Computed values

- lanthanum cobalt tin oxide La2CoSnO6 in Fm-3m, No. 225, at 10 GPa: DFT-LDA near-Fermi-level density of states (DOS, window half-width ≈ 0.2 eV) 0.163 states/eV per atom, maximum atom-resolved spin moment 0.000 Bohr magnetons
- magnesium tin bromide Mg2SnBr6, two-dimensional crystal: GGA-PBE E_f -1.35 eV per atom
- Ge3SiO8 in C2/m, No. 12: GW (G0W0 from PBE) calculated smallest direct gap 4.587 eV
- indium gallium arsenide InGa3As4 in P-43m, No. 215: PET-MAD-S 1.6 (machine-learned potential) lowest zone-center optical phonon frequency (negative if imaginary) 66.47 1/cm
- SbBP2 in P-4m2: GGA-PBE calculated band-gap energy 0.00 eV
- thortveitite-type Cd2As2O7: mBJ calculated band-gap energy 3.88 eV
- barium tantalum oxide BaTaO3 in Pm-3m, No. 221: GGA-PBEsol bulk modulus 197 GPa
- Zn2SSe in P3m1, No. 156: LDA+U volume 20.3 Å3/atom